crystal  system  functional  remark  log10 of the uptake rate on Mo(110) over that on Si3N4 (250 °C)
bare Mo(110) vs. amorphous Si3N4 (4.3 nm⁻² NH2, 4.3 nm⁻² NH)  initial uptake of MoO2Cl2 after the inhibitor pivalic acid (100 Pa; a layer with a one-molecule gap in each cell wherever it stays), at 10 Pa precursor  transition-state theory on rev-vdW-DF2//r²SCAN+rVV10 (no better than guessing on published processes)  this method missed its lab check on sticking probabilities; first steps on ideal surfaces, not a film's selectivity; one patch of a glass that a learned potential made; the slab has a lower form; this approach missed its lab check on selectivity  11.2